Computed values

non-crystalline Ga₂O₃, one He atom, single-cell bottleneck in a ring containing 5 gallium and 5 oxygen atoms, center-to-nearest-atom distance 1.43 Å in the pristine glass, closest approach 2.12 Å between He and O | rev-vdW-DF2 on r2SCAN+rVV10 geometries (remark: not checked against measurements; a learned potential made the glass; bonds of the glass change) | E_a for permeation (highest transition state on the easiest route through the glass vs. the free gas) 1.76 eV | diffusion activation energy E_D (maximum along the most favourable pathway through the glass, measured from the most stable site) 1.74 eV
non-crystalline SiO₂, one triplet O2 molecule, bottleneck aperture in one simulation box, ringed by 9 Si and 9 O atoms, centered 2.25 Å from the closest atom of the empty glass, 2.56 Å O-to-O closest contact | PBE0-D3(BJ) on r2SCAN+rVV10 geometries (remark: not checked against measurements; a learned potential made the glass; the search can miss sites where the gas takes an electron or reacts) | E_a for permeation (highest transition state on the easiest route through the glass vs. the free gas) 0.73 eV | diffusion activation energy E_D (maximum along the most favourable pathway through the glass, measured from the most stable site) 0.97 eV
porous organosilicate glass (SiCOH) with two methyl groups to three Si (modelled as Si27C18O45H54), one NH3 molecule, at one cell's bottleneck, centred 2.69 Å from the nearest atom of the undisturbed glass, closest contact H to O 2.36 Å | PBE0-D3(BJ) on r2SCAN+rVV10 geometries (remark: not checked against measurements; the glass is a bond-switching model; the top is approximate, as no saddle converged) | E_a for permeation (highest transition state on the easiest route through the glass vs. the free gas) -0.27 eV | diffusion activation energy E_D (maximum along the most favourable pathway through the glass, measured from the most stable site) 0.13 eV
non-crystalline Si₂N₂O, one Ne atom | PBE0-D3(BJ) on r2SCAN+rVV10 geometries (remark: not checked against measurements; a learned potential made the glass) | median of E_TS − E_gas for permeation over 5 cells (TS: highest point of the easiest path through the glass, gas: free-gas reference state) 1.91 eV | 5-cell median of the bottleneck energy on the easiest diffusion path through the glass, relative to the most stable site 1.82 eV
hydrogenated amorphous silicon carbide (a-SiC:H, 42 at.% H, Si₄₀C₄₄H₆₀ cell), one Xe atom, at one supercell's bottleneck, with a closest Xe–H contact of 2.15 Å and its centre 1.59 Å from the nearest atom of the empty host | r2SCAN+rVV10 (remark: not checked against measurements; the glass is a bond-switching model) | E_a for permeation (highest transition state on the easiest route through the glass vs. the free gas) 2.96 eV | diffusion activation energy E_D (maximum along the most favourable pathway through the glass, measured from the most stable site) 2.36 eV | zero-point energy correction to the permeation barrier 0.02 eV
non-crystalline Si₄O₅N₂, one CH4 molecule, at the bottleneck of one cell, ring of 6 Si, 1 N and 5 O atoms, centered 1.97 Å from the nearest atom of the unperturbed glass, shortest contact H–N 2.04 Å | PBE0-D3(BJ) on r2SCAN+rVV10 geometries (remark: not checked against measurements; a learned potential made the glass) | E_a for permeation (highest transition state on the easiest route through the glass vs. the free gas) 2.78 eV | diffusion activation energy E_D (maximum along the most favourable pathway through the glass, measured from the most stable site) 3.10 eV
non-crystalline Al₂O₃, one H2O molecule | r2SCAN on r2SCAN+rVV10 geometries (remark: not checked against measurements; a learned potential made the glass; for the intact gas, which may also react with the glass; may be too low, as a cell with no path isn't counted; in some cells the gas reacts beyond the saddle, or a lower path may be missing) | barrier to permeation (highest point of the easiest path through the glass, relative to the free gas, median from one cell) 2.24 eV | barrier to diffusion (highest point of the easiest path through the glass, relative to the lowest site, median from one cell) 3.21 eV
organosilicate glass (SiCOH) with one methyl group to each Si (modelled as Si22C22O33H66), one Ar atom, at one cell's bottleneck, centred 1.87 Å from the nearest atom of the undisturbed glass, closest contact Ar to H 2.63 Å | rev-vdW-DF2 on r2SCAN+rVV10 geometries (remark: not checked against measurements; the glass is a bond-switching model) | E_a for permeation (highest transition state on the easiest route through the glass vs. the free gas) 0.22 eV | diffusion activation energy E_D (maximum along the most favourable pathway through the glass, measured from the most stable site) 0.38 eV
P-doped silica glass (PSG, atomic P/Si = 1/8, Si₃₂P₄O₇₄ supercell), one CO molecule, at the migration bottleneck of one glass model, inside a ring with 9 Si, 1 P and 10 O members, centred 2.22 Å from the nearest atom before gas insertion, tightest contact 2.46 Å from guest C to host O | rev-vdW-DF2 on r2SCAN+rVV10 geometries (remark: not checked against measurements; the glass is a bond-switching model) | E_a for permeation (highest transition state on the easiest route through the glass vs. the free gas) 0.96 eV | diffusion activation energy E_D (maximum along the most favourable pathway through the glass, measured from the most stable site) 1.31 eV
sp²-bonded amorphous BN, one H2 molecule | PBE0-D3(BJ) on r2SCAN+rVV10 geometries (remark: not checked against measurements; the glass is a bond-switching model; for the intact gas, which may also react with the glass; in some cells the gas reacts beyond the saddle) | median of E_TS − E_gas for permeation over 5 cells (TS: highest point of the easiest path through the glass, gas: free-gas reference state) 1.29 eV | 5-cell median of the bottleneck energy on the easiest diffusion path through the glass, relative to the most stable site 1.47 eV
non-crystalline Si₃N₄, one He atom, in one cell's bottleneck window, ringed by 4 silicon and 4 nitrogen atoms, centered 1.62 Å from the nearest atom of the unperturbed matrix, closest approach 1.78 Å between helium and silicon | r2SCAN on r2SCAN+rVV10 geometries (remark: not checked against measurements; a learned potential made the glass) | E_a for permeation (highest transition state on the easiest route through the glass vs. the free gas) 2.39 eV | diffusion activation energy E_D (maximum along the most favourable pathway through the glass, measured from the most stable site) 2.05 eV
low-k organosilicate glass (SiCOH) with a 1:3 CH3:Si ratio (Si₃₀C₁₀O₅₅H₃₀ supercell), one H2 molecule, bottleneck aperture in one simulation box, ringed by 11 Si and 11 O atoms, centered 1.76 Å from the closest atom of the empty glass, 2.01 Å H-to-H closest contact | r2SCAN+rVV10 (remark: not checked against measurements; the glass is a bond-switching model) | E_a for permeation (highest transition state on the easiest route through the glass vs. the free gas) 0.32 eV | diffusion activation energy E_D (maximum along the most favourable pathway through the glass, measured from the most stable site) 0.44 eV | zero-point energy correction to the permeation barrier 0.09 eV
amorphous SiO₂ (OH/Si = 1/6, modeled as Si₃₆O₇₅H₆), one NH3 molecule, single-cell bottleneck in a ring containing 11 silicon and 11 oxygen atoms, center-to-nearest-atom distance 2.04 Å in the pristine glass, closest approach 2.18 Å between H and O | rev-vdW-DF2 on r2SCAN+rVV10 geometries (remark: not checked against measurements; the glass is a bond-switching model; one of the path's saddles is unconfirmed, so the barrier may be too low; a lower path may be missing) | E_a for permeation (highest transition state on the easiest route through the glass vs. the free gas) 0.00 eV | diffusion activation energy E_D (maximum along the most favourable pathway through the glass, measured from the most stable site) 0.84 eV
hydrogenated amorphous silicon carbon nitride (SiCN:H) with 21 at.% H (model composition Si₄₆N₃₂C₂₆H₂₈), one H2 molecule | r2SCAN on r2SCAN+rVV10 geometries (remark: not checked against measurements; the glass is a bond-switching model; for the intact gas, which may also react with the glass) | median of E_TS − E_gas for permeation over 5 cells (TS: highest point of the easiest path through the glass, gas: free-gas reference state) 0.95 eV | 5-cell median of the bottleneck energy on the easiest diffusion path through the glass, relative to the most stable site 0.97 eV
amorphous SiOCN (hydrogen content 11 at.%, cell composition Si₄₀O₄₀N₁₈C₁₀H₁₄), one HCl molecule, at the migration bottleneck of one glass model, inside a ring with 7 Si, 2 N and 5 O members, centred 1.75 Å from the nearest atom before gas insertion, tightest contact 1.84 Å from guest H to host O | rev-vdW-DF2 on r2SCAN+rVV10 geometries (remark: not checked against measurements; the glass is a bond-switching model; for the intact gas, which may also react with the glass) | E_a for permeation (highest transition state on the easiest route through the glass vs. the free gas) 2.69 eV | diffusion activation energy E_D (maximum along the most favourable pathway through the glass, measured from the most stable site) 3.27 eV
amorphous fluorinated silicon oxide (SiOF) with 7 at.% fluorine (simulation cell Si₃₆F₈O₆₈), one triplet O2 molecule | r2SCAN on r2SCAN+rVV10 geometries (remark: not checked against measurements; the glass is a bond-switching model; the search can miss sites where the gas takes an electron or reacts; in some cells the top is approximate, as no saddle converged) | median of E_TS − E_gas for permeation over 5 cells (TS: highest point of the easiest path through the glass, gas: free-gas reference state) 0.52 eV | 5-cell median of the bottleneck energy on the easiest diffusion path through the glass, relative to the most stable site 0.62 eV
amorphous HfAl2O5, one He atom, at one cell's bottleneck, in a ring of 2 Al, 3 Hf and 5 O atoms, centred 1.63 Å from the nearest atom of the undisturbed glass, closest contact He to O 1.99 Å | PBE0-D3(BJ) on r2SCAN+rVV10 geometries (remark: not checked against measurements; a learned potential made the glass) | E_a for permeation (highest transition state on the easiest route through the glass vs. the free gas) 1.57 eV | diffusion activation energy E_D (maximum along the most favourable pathway through the glass, measured from the most stable site) 1.29 eV
non-crystalline Al₂SiO₅, one N2 molecule, bottleneck in one glass model, ring made of 2 Al, 3 Si and 5 O atoms, centred 1.59 Å from the nearest unperturbed host atom, closest guest–host contact N–Al at 2.05 Å | r2SCAN on r2SCAN+rVV10 geometries (remark: not checked against measurements; a learned potential made the glass) | E_a for permeation (highest transition state on the easiest route through the glass vs. the free gas) 3.71 eV | diffusion activation energy E_D (maximum along the most favourable pathway through the glass, measured from the most stable site) 2.59 eV
OSG (SiCOH) with a Si-CH₂-Si to Si-O-Si ratio of 1:3 (Si₃₂C₁₆O₄₈H₃₂ cell), one Kr atom, at the bottleneck window of one cell, a ring made up of 12 Si, 3 C and 9 O, centered 1.58 Å from the nearest atom of the guest-free glass, shortest contact r(Kr···H) = 2.45 Å | rev-vdW-DF2 on r2SCAN+rVV10 geometries (remark: not checked against measurements; the glass is a bond-switching model) | E_a for permeation (highest transition state on the easiest route through the glass vs. the free gas) 0.54 eV | diffusion activation energy E_D (maximum along the most favourable pathway through the glass, measured from the most stable site) 0.84 eV
borophosphosilicate glass with three B and two P to 14 Si (modelled as Si28B6P4O75), one H2O molecule, at one cell's bottleneck, in a ring of 6 Si, 1 B, 1 P and 8 O atoms, centred 2.13 Å from the nearest atom of the undisturbed glass, closest contact H to O 1.77 Å | r2SCAN on r2SCAN+rVV10 geometries (remark: not checked against measurements; the glass is a bond-switching model; a lower path may be missing) | E_a for permeation (highest transition state on the easiest route through the glass vs. the free gas) 0.17 eV | diffusion activation energy E_D (maximum along the most favourable pathway through the glass, measured from the most stable site) 0.96 eV
amorphous carbon hydrogenated to 36 at.% H (model composition C₉₆H₅₄), one Ar atom, at one supercell's bottleneck, with a closest Ar–H contact of 1.93 Å and its centre 1.46 Å from the nearest atom of the empty host | r2SCAN+rVV10 (remark: not checked against measurements; the glass is a bond-switching model) | E_a for permeation (highest transition state on the easiest route through the glass vs. the free gas) 3.02 eV | diffusion activation energy E_D (maximum along the most favourable pathway through the glass, measured from the most stable site) 3.30 eV | zero-point energy correction to the permeation barrier 0.04 eV
non-crystalline AlN, one He atom, in one cell's bottleneck window, ringed by 4 aluminum and 4 nitrogen atoms, centered 1.82 Å from the nearest atom of the unperturbed matrix, closest approach 1.96 Å between helium and aluminum | PBE0-D3(BJ) on r2SCAN+rVV10 geometries (remark: not checked against measurements; a learned potential made the glass) | E_a for permeation (highest transition state on the easiest route through the glass vs. the free gas) 2.34 eV | diffusion activation energy E_D (maximum along the most favourable pathway through the glass, measured from the most stable site) 1.75 eV
hydrogenated amorphous silicon, with 10% H (modelled as H12Si108), one H2O molecule, at one cell's bottleneck, in a ring of 8 Si atoms, centred 1.77 Å from the nearest atom of the undisturbed glass, closest contact O to Si 1.91 Å | rev-vdW-DF2 on r2SCAN+rVV10 geometries (remark: not checked against measurements; a learned potential made the glass; bonds of the glass change; for the intact gas, which may also react with the glass; a lower path may be missing) | E_a for permeation (highest transition state on the easiest route through the glass vs. the free gas) 2.50 eV | diffusion activation energy E_D (maximum along the most favourable pathway through the glass, measured from the most stable site) 3.07 eV